Relaxed structures from a DFT study of In on P's site at the P core of the 30° Shockley partial in InP (F-43m)

They can include metastable forms and reference structures, such as a clean host or a free molecule. Learned potentials proposed many of the starting structures, and made any amorphous part.

The defect in the dipole's cell (In289P287, charge -2), relaxed in r2SCAN:
576
Lattice="22.3452 -20.4671 0.9988 21.172 20.4671 -0.9253 0 0 16.707" pbc="T T T"
P 13.005 9.796 -0.408
In 27.551 7.218 -0.252
P 27.516 9.769 -0.252
In 15.433 10.633 -0.276
In 29.912 10.647 -0.334
P 17.9 6.39 -0.23
P 25.144 6.372 -0.194
In 20.314 7.229 -0.191
P 20.289 9.786 -0.205
In 22.702 10.636 -0.199
P 15.467 13.195 -0.247
P 22.706 13.191 -0.157
In 17.893 14.043 -0.169
In 25.115 14.053 -0.193
In 25.218 3.819 -0.135
P 17.965 16.6 -0.073
P 25.161 16.606 -0.108
In 22.942 0.415 0.024
In 20.391 17.47 -0.049
P 13.502 -0.454 0.116
In 15.831 0.416 0.065
In 27.995 -2.978 0.235
In 13.497 -2.997 0.302
P 30.528 -7.223 0.39
P 32.975 -3.74 0.369
In 11.192 -6.559 0.515
In 32.949 -6.32 0.482
P 11.202 -4.075 0.503
P 8.743 -7.29 0.624
In 6.396 -2.964 0.717
In 35.416 -2.93 0.851
P 6.369 -0.407 0.927
In 4.048 0.454 1.044
P 42.948 -0.438 1.111
In 40.56 0.423 1.173
P 35.614 -0.399 1.282
P 4.39 3.005 1.261
In 6.834 3.875 1.324
P 6.909 6.432 1.438
In 35.926 3.879 1.522
P 35.973 6.427 1.561
In 9.363 7.204 1.599
P 11.876 2.91 1.69
P 33.52 3.124 1.692
In 31.147 7.284 1.707
P 31.133 9.824 1.736
In 11.794 10.675 1.66
In 14.28 3.811 1.818
P 14.24 6.379 1.753
P 28.764 6.382 1.831
In 16.661 7.223 1.844
P 16.653 9.785 1.822
In 26.316 10.633 1.841
P 19.189 2.977 1.949
In 28.826 3.825 1.89
P 21.528 6.38 1.904
In 23.938 7.227 1.894
P 23.907 9.781 1.886
In 19.073 10.631 1.881
P 19.092 13.19 1.923
P 26.31 13.184 1.88
In 21.509 14.046 1.939
P 9.96 -0.634 1.952
P 31.262 -0.455 1.978
P 26.428 2.969 1.957
In 21.595 3.824 1.967
P 21.569 16.602 2.034
In 23.988 17.47 2
P 24.181 -0.44 2.109
In 19.363 0.426 2.141
In 26.577 0.416 2.071
P 16.981 -0.428 2.201
In 12.237 0.39 2.168
P 19.525 -17.484 2.302
In 21.933 -16.62 2.255
P 22.007 -14.06 2.339
In 24.425 -13.209 2.345
In 21.992 -6.391 2.34
P 21.929 -3.836 2.262
In 17.089 -2.98 2.304
In 24.339 -2.99 2.27
In 33.505 0.658 2.333
In 17.201 -13.194 2.4
P 17.204 -10.641 2.427
P 24.445 -10.648 2.374
In 19.61 -9.792 2.377
In 26.865 -9.801 2.417
P 19.583 -7.238 2.357
P 26.855 -7.242 2.384
P 14.701 -3.849 2.4
P 29.231 -3.837 2.356
In 31.651 -2.951 2.393
In 14.747 -6.398 2.453
In 29.277 -6.394 2.458
In 9.982 -3.094 2.521
P 31.727 -10.68 2.557
In 12.384 -9.841 2.577
P 12.371 -7.307 2.629
P 34.162 -7.215 2.599
In 7.541 -6.423 2.714
In 36.598 -6.399 2.828
P 7.563 -3.883 2.779
P 36.657 -3.84 2.922
In 7.837 0.415 2.888
In 39.106 -3.011 3.022
P 2.928 -0.439 3.139
P 39.364 -0.462 3.243
In 0.556 0.437 3.181
In 36.975 0.367 3.352
P 8.104 2.949 3.387
P 37.097 2.949 3.573
In 10.572 3.713 3.712
P 10.578 6.308 3.716
In 34.78 7.253 3.669
In 32.38 3.983 3.808
P 32.347 6.509 3.799
In 12.994 7.204 3.822
P 13.003 9.784 3.768
In 29.93 10.662 3.835
P 17.887 6.374 3.946
In 27.559 7.24 3.919
P 27.528 9.793 3.921
In 15.428 10.632 3.899
P 15.454 13.197 3.929
P 15.524 2.964 3.953
P 30.036 2.965 3.965
In 17.944 3.813 4.018
In 25.219 3.826 4.037
P 25.155 6.382 3.98
In 20.304 7.222 3.985
P 20.287 9.781 3.97
In 22.702 10.636 3.977
P 22.718 13.194 4.017
In 17.88 14.039 4.013
In 25.132 14.055 3.982
In 30.123 0.387 4.106
P 22.819 2.973 4.062
P 17.943 16.596 4.117
P 25.191 16.614 4.068
In 20.366 17.463 4.13
P 27.735 -0.45 4.196
P 20.602 -0.437 4.213
In 15.691 0.416 4.249
In 22.987 0.422 4.191
P 23.117 -17.471 4.346
In 25.543 -16.61 4.349
In 20.72 -2.989 4.347
In 18.315 -16.631 4.4
P 25.624 -14.048 4.442
In 20.798 -13.21 4.432
P 23.208 -7.242 4.435
P 18.323 -3.844 4.379
P 25.564 -3.843 4.377
In 27.982 -2.992 4.418
P 13.277 -0.441 4.384
P 18.39 -14.069 4.474
In 28.047 -13.187 4.514
P 20.814 -10.65 4.463
P 28.084 -10.626 4.524
In 16.004 -9.801 4.528
In 23.227 -9.8 4.458
P 15.981 -7.253 4.519
In 18.379 -6.395 4.452
In 25.626 -6.399 4.461
P 32.987 -3.729 4.542
In 13.484 -2.991 4.48
P 13.613 -10.678 4.631
In 30.519 -9.795 4.625
P 30.531 -7.219 4.566
In 11.134 -6.383 4.687
In 32.951 -6.313 4.657
P 11.082 -3.815 4.714
P 8.738 -7.258 4.798
In 6.441 -2.996 4.903
In 35.454 -2.973 5.021
P 6.684 -0.432 5.044
In 33.59 0.649 5.13
In 4.263 0.429 5.163
P 42.858 -0.444 5.31
In 40.476 0.427 5.382
P 4.432 2.989 5.423
P 35.833 -0.476 5.485
In 6.878 3.822 5.47
P 6.924 6.389 5.592
In 35.954 3.88 5.679
P 35.986 6.424 5.741
In 9.362 7.202 5.775
In 11.792 10.67 5.834
P 11.83 2.878 5.902
P 33.564 3.097 5.864
P 14.225 6.352 5.936
In 31.143 7.298 5.904
P 31.132 9.837 5.916
In 14.263 3.78 6.015
In 28.817 3.834 6.031
P 28.76 6.391 6.002
In 16.651 7.209 6.021
P 16.647 9.773 5.995
In 26.316 10.627 6.019
P 19.194 2.976 6.12
P 26.422 2.972 6.13
In 21.602 3.823 6.14
P 21.529 6.378 6.077
In 23.94 7.225 6.067
P 23.906 9.779 6.061
In 19.069 10.623 6.055
P 19.095 13.183 6.094
P 26.305 13.178 6.064
In 21.512 14.044 6.11
P 31.468 -0.384 6.182
P 21.573 16.602 6.199
In 23.988 17.478 6.165
P 16.998 -0.441 6.293
P 24.163 -0.443 6.301
In 19.381 0.425 6.273
In 26.548 0.419 6.272
In 21.915 -16.615 6.438
P 21.932 -3.839 6.448
P 19.504 -17.481 6.483
P 21.995 -14.055 6.519
In 24.411 -13.198 6.525
P 19.588 -7.241 6.542
In 21.996 -6.393 6.521
P 14.725 -3.868 6.538
P 29.257 -3.812 6.529
In 17.11 -2.994 6.458
In 24.34 -2.992 6.451
In 12.109 0.387 6.546
In 17.21 -13.194 6.576
P 17.209 -10.642 6.611
P 24.442 -10.638 6.552
In 19.614 -9.794 6.558
In 26.863 -9.786 6.603
P 26.862 -7.226 6.564
In 14.767 -6.418 6.609
In 29.287 -6.374 6.633
In 31.68 -2.907 6.569
P 31.724 -10.685 6.731
In 12.385 -9.842 6.709
P 12.377 -7.303 6.71
P 34.157 -7.22 6.774
In 7.538 -6.444 6.909
In 9.939 -3.111 6.915
In 36.592 -6.407 7.017
P 7.531 -3.9 7.002
P 36.641 -3.849 7.128
In 39.081 -2.999 7.209
P 2.981 -0.426 7.214
In 0.594 0.436 7.293
In 7.676 0.438 7.25
P 39.289 -0.447 7.466
In 36.905 0.448 7.609
P 8.085 2.966 7.586
P 9.934 -0.636 7.755
P 37.094 3 7.767
In 34.77 7.257 7.839
In 10.563 3.733 7.928
P 10.57 6.321 7.897
P 13.003 9.787 7.943
In 32.365 3.898 7.955
P 32.356 6.449 7.962
In 12.992 7.209 8.003
In 29.916 10.648 8.018
P 15.555 2.971 8.13
P 29.999 2.999 8.13
P 17.894 6.386 8.122
In 27.554 7.224 8.1
P 20.286 9.783 8.147
P 27.519 9.778 8.101
In 15.431 10.626 8.076
P 15.464 13.189 8.104
In 30.179 0.453 8.212
P 22.819 2.971 8.24
In 17.965 3.831 8.19
In 25.222 3.823 8.217
P 25.148 6.377 8.158
In 20.312 7.226 8.16
In 22.701 10.632 8.154
P 22.703 13.187 8.196
In 17.888 14.038 8.183
In 25.114 14.041 8.164
P 25.134 16.594 8.247
P 27.788 -0.433 8.346
P 17.958 16.595 8.278
In 20.382 17.467 8.301
P 20.565 -0.433 8.389
In 15.863 0.435 8.385
In 22.958 0.418 8.375
P 23.13 -17.473 8.51
In 25.558 -16.615 8.511
In 20.711 -2.985 8.524
P 13.527 -0.488 8.477
In 18.322 -16.619 8.587
P 25.626 -14.053 8.606
In 20.796 -13.203 8.615
P 20.817 -10.645 8.645
In 23.229 -9.793 8.639
P 23.215 -7.236 8.615
In 18.371 -6.394 8.629
In 25.63 -6.385 8.639
P 18.311 -3.839 8.56
P 25.577 -3.831 8.554
In 13.558 -3.043 8.648
In 27.997 -2.977 8.589
P 18.39 -14.06 8.658
In 28.057 -13.219 8.674
P 28.086 -10.649 8.693
In 15.993 -9.802 8.706
P 15.97 -7.25 8.7
P 30.525 -7.221 8.741
P 32.972 -3.741 8.721
P 13.592 -10.662 8.794
In 30.513 -9.795 8.797
In 11.188 -6.576 8.84
In 32.947 -6.321 8.834
P 11.236 -4.063 8.842
P 8.743 -7.281 8.982
In 6.359 -3.004 9.106
In 35.413 -2.93 9.204
P 6.392 -0.44 9.248
In 4.057 0.466 9.365
P 42.927 -0.441 9.454
In 40.543 0.425 9.522
P 35.611 -0.399 9.639
P 4.407 3.006 9.61
In 6.87 3.826 9.677
P 6.918 6.393 9.775
In 35.925 3.879 9.878
P 35.972 6.427 9.918
P 9.978 -0.648 10.006
P 33.519 3.123 10.046
In 9.355 7.219 9.956
In 11.793 10.676 10.011
P 11.892 2.919 10.055
P 14.243 6.382 10.11
In 31.148 7.281 10.057
P 31.136 9.822 10.086
In 14.302 3.818 10.191
In 28.827 3.825 10.243
P 28.764 6.382 10.182
In 16.667 7.225 10.202
In 23.941 7.228 10.247
P 16.653 9.785 10.175
P 23.909 9.783 10.238
In 19.073 10.631 10.234
In 26.319 10.634 10.198
P 26.312 13.187 10.238
P 31.261 -0.455 10.334
P 19.195 2.979 10.298
P 26.428 2.97 10.31
In 21.602 3.826 10.317
P 21.531 6.381 10.254
P 19.09 13.189 10.274
In 21.506 14.044 10.293
In 26.579 0.417 10.427
P 21.559 16.6 10.385
In 23.974 17.468 10.362
P 16.989 -0.43 10.516
P 24.182 -0.438 10.467
In 12.261 0.401 10.486
In 19.372 0.428 10.476
In 21.927 -16.616 10.608
P 21.931 -3.835 10.622
In 17.11 -2.984 10.648
In 24.341 -2.988 10.627
P 19.519 -17.483 10.656
P 22 -14.057 10.693
In 24.417 -13.205 10.698
P 24.441 -10.645 10.727
In 19.609 -9.792 10.735
P 19.585 -7.237 10.718
P 26.853 -7.236 10.738
In 21.994 -6.39 10.697
P 29.231 -3.836 10.711
In 31.651 -2.951 10.748
In 33.504 0.658 10.69
In 17.2 -13.194 10.757
P 17.204 -10.642 10.787
In 26.861 -9.795 10.768
In 14.763 -6.41 10.797
In 29.277 -6.393 10.812
P 14.725 -3.857 10.758
In 9.983 -3.127 10.839
P 31.723 -10.671 10.904
In 12.39 -9.855 10.908
P 12.385 -7.321 10.938
P 34.162 -7.214 10.95
In 7.545 -6.425 11.086
P 7.563 -3.877 11.148
In 36.597 -6.399 11.18
In 7.805 0.421 11.203
P 36.656 -3.84 11.274
In 39.105 -3.01 11.375
P 2.917 -0.439 11.443
In 0.548 0.439 11.509
P 39.361 -0.462 11.598
In 36.973 0.368 11.708
P 8.149 2.938 11.747
P 37.095 2.951 11.93
In 34.777 7.262 12.024
In 10.62 3.761 12.092
P 10.581 6.345 12.059
P 13.008 9.801 12.119
In 32.379 3.985 12.162
P 32.346 6.51 12.152
In 13.004 7.224 12.181
In 29.927 10.652 12.187
P 15.549 2.981 12.311
P 30.035 2.966 12.319
P 17.897 6.384 12.302
P 25.152 6.377 12.333
In 20.312 7.227 12.337
In 27.557 7.234 12.272
P 20.291 9.785 12.323
P 27.524 9.785 12.276
In 15.433 10.643 12.252
In 22.704 10.637 12.33
P 15.457 13.206 12.281
In 25.128 14.057 12.342
P 22.816 2.972 12.416
In 17.963 3.824 12.371
In 25.217 3.822 12.391
P 22.715 13.194 12.37
In 17.884 14.044 12.366
P 25.186 16.614 12.419
In 22.976 0.421 12.544
In 30.122 0.387 12.462
P 17.945 16.601 12.47
In 20.368 17.466 12.486
P 27.734 -0.451 12.553
P 20.587 -0.434 12.565
In 15.714 0.428 12.565
P 23.118 -17.47 12.692
In 25.543 -16.607 12.7
P 18.316 -3.837 12.74
P 25.563 -3.842 12.734
In 20.714 -2.986 12.703
P 13.32 -0.43 12.66
In 18.312 -16.63 12.755
P 18.388 -14.067 12.832
P 25.624 -14.046 12.787
In 20.796 -13.208 12.789
In 28.049 -13.189 12.846
P 20.812 -10.648 12.821
In 23.226 -9.798 12.814
P 23.207 -7.24 12.793
In 18.372 -6.389 12.807
In 25.625 -6.397 12.817
In 13.475 -2.988 12.823
In 27.982 -2.992 12.774
P 28.086 -10.627 12.864
In 15.999 -9.796 12.885
P 15.974 -7.247 12.88
P 30.532 -7.217 12.919
P 32.989 -3.728 12.896
P 13.606 -10.668 12.982
In 30.519 -9.792 12.979
In 11.143 -6.424 12.998
In 32.953 -6.312 13.011
P 11.103 -3.88 12.99
P 8.738 -7.274 13.156
In 6.439 -2.986 13.295
P 6.623 -0.421 13.341
In 35.456 -2.972 13.375
In 4.229 0.436 13.474
In 33.591 0.652 13.488
P 42.871 -0.441 13.655
In 40.486 0.426 13.732
P 35.834 -0.475 13.841
P 4.427 2.994 13.767
In 6.868 3.849 13.81
P 6.924 6.415 13.922
In 35.952 3.889 14.035
P 35.981 6.435 14.098
In 9.368 7.207 14.137
P 11.912 2.993 14.214
P 33.563 3.101 14.219
In 11.795 10.677 14.19
P 14.261 6.419 14.29
In 31.141 7.298 14.258
P 16.664 9.806 14.348
P 31.13 9.835 14.271
In 28.814 3.831 14.385
In 14.307 3.856 14.368
P 21.525 6.373 14.432
P 28.758 6.388 14.356
In 16.679 7.248 14.378
In 23.934 7.214 14.422
P 23.894 9.765 14.415
In 19.084 10.642 14.41
In 26.301 10.605 14.375
P 26.279 13.147 14.419
P 19.102 13.198 14.448
P 31.468 -0.383 14.537
P 19.192 2.976 14.478
P 26.419 2.97 14.484
In 21.598 3.818 14.497
In 21.518 14.054 14.466
In 23.997 17.486 14.524
P 16.971 -0.429 14.649
In 19.357 0.423 14.628
In 26.539 0.417 14.626
P 21.58 16.61 14.554
P 24.152 -0.443 14.656
In 12.082 0.44 14.749
P 19.507 -17.481 14.833
In 21.919 -16.616 14.789
P 21.924 -3.837 14.805
In 17.081 -2.98 14.812
In 24.334 -2.993 14.807
P 22 -14.056 14.871
In 17.207 -13.188 14.933
In 24.417 -13.199 14.877
P 24.446 -10.639 14.904
In 19.609 -9.789 14.914
P 19.58 -7.235 14.9
P 26.865 -7.229 14.915
In 21.989 -6.391 14.877
P 14.695 -3.847 14.902
P 29.259 -3.813 14.884
In 31.681 -2.907 14.924
P 17.203 -10.636 14.969
In 26.868 -9.791 14.95
In 14.745 -6.396 14.963
In 29.29 -6.376 14.989
P 31.728 -10.678 15.084
In 12.38 -9.828 15.065
P 12.361 -7.291 15.067
P 34.161 -7.214 15.128
In 9.963 -3.116 15.178
In 7.508 -6.469 15.264
P 7.54 -3.956 15.346
In 36.596 -6.402 15.371
P 36.646 -3.845 15.482
In 39.086 -2.996 15.564
P 2.994 -0.418 15.565
In 0.606 0.434 15.645
In 7.588 0.519 15.571
P 39.303 -0.444 15.821
P 8.02 3.061 15.945
In 9.938 -0.568 16.028
In 36.915 0.449 15.962
P 37.098 3.002 16.118
In 10.541 3.697 16.236
P 10.574 6.31 16.249
In 34.765 7.273 16.198
In 32.364 3.902 16.31
P 32.354 6.453 16.318
In 12.986 7.216 16.354
P 15.557 2.97 16.482
P 29.998 2.999 16.484
In 17.957 3.831 16.548
In 30.177 0.453 16.565
P 22.814 2.968 16.597
P 20.545 -0.431 16.749
P 27.785 -0.434 16.697
P 23.131 -17.473 16.861
In 18.327 -16.62 16.94
In 25.56 -16.616 16.863
P 18.289 -3.829 16.914
P 25.576 -3.834 16.906
In 20.693 -2.984 16.879
P 18.394 -14.06 17.01
P 25.632 -14.053 16.957
In 20.801 -13.205 16.967
In 28.063 -13.215 17.021
P 20.819 -10.646 16.996
P 28.089 -10.645 17.043
In 23.232 -9.796 16.991
P 23.215 -7.238 16.967
In 18.355 -6.384 16.984
In 25.631 -6.391 16.991
In 15.983 -9.79 17.061
P 15.951 -7.237 17.055
P 13.58 -10.644 17.158
In 30.518 -9.799 17.154
